DFT results

formula  method  remark  result
amorphous Si68La26B6 oxynitride with 45% N  r2SCAN meta-GGA  a learned potential made the glass  zero-frequency dielectric constant 11.8
amorphous Zn79Ga21 oxide  r²SCAN with HSE06's shift  a learned potential made the glass  real part of the refractive index at 633 nm 2.003
amorphous Si54Al46 oxide  r²SCAN with HSE06's shift  a learned potential made the glass  calculated optical band gap (Tauc) 6.32 eV; real part of the refractive index at 633 nm 1.548
a-Si0.68Ca0.26P0.06Ox  r²SCAN+rVV10  a learned potential made the glass  mass density ρm 2.465 g/cm3; E 61.4 GPa; average cation coordination number 4.48; avg. bond length 1.879 Å; formation energy per atom -3.05 eV per atom
a-Te0.64Se0.28As0.08  r²SCAN+rVV10  a learned potential made the glass  mass density ρm 5.363 g/cm3; E 18.2 GPa; average number of nearest neighbors per atom 2.26; avg. bond length 2.691 Å; formation energy per atom 0.0959 eV per atom
a-Te0.33Se0.29Ge0.24P0.14  r²SCAN with HSE06's shift  a learned potential made the glass  real part of the refractive index at 1550 nm 3.323
amorphous Nb66Ta34 oxide  r²SCAN with HSE06's shift  a learned potential made the glass  calculated optical band gap (Tauc) 4.21 eV
amorphous Ti80Si20 oxide  r²SCAN with HSE06's shift  a learned potential made the glass  calculated optical band gap (Tauc) 4.17 eV; real part of the refractive index at 633 nm 2.209